We ran PBEsol on the (001) surface of RbLiF2 (C2/c) (11.6 Å film) and found that its calculated bandgap energy is 5.25 eV.
We ran r2SCAN on I substituting for S (site 3 of 3) in W2S3Se (P3m1) (1 in 12) (remark: doubtful: it includes the strain energy of another functional's geometry) and found that its substitutional energy is 2.68 eV.
When Al3GaN4 (P63mc) is calculated with PBEsol (remark: doubtful: it includes the strain energy of another functional's geometry), the enthalpy of formation is -1.42 eV per atom.
We ran PET-MAD-S 1.6 (machine-learned potential) on germanium incorporated on the silicon sublattice in SiTa2 (I4/mcm, #140) (1 in every 8 substituted) and found that its substitutional energy is 0.82 eV.
We ran vdW-DF-cx on a neutral In vacancy (site 2 of 5) in Au4In7Sb (Amm2) (24-atom cell) and found that its DOS near E_F (about ±0.4 eV) is 0.354 states/eV per atom.
When Cl substituting for Se (3-fold site) in Sb4Se3Te3 (C2/m) (16.7% Cl) is calculated with PBEsol+D3, the calculated E_gap (HOMO-LUMO) is 0.000 eV.
When a (100) surface slab of O4TiZr (thickness of about 10 Å, with substitution of the outermost O by Se) is calculated with HSE06, the calculated bandgap energy is 3.47 eV.
We ran PBEsol on CN4Ta2V3(110) surface (I4/mmm, #139) (4.2 Å thick film) and found that its WF is 3.48 eV.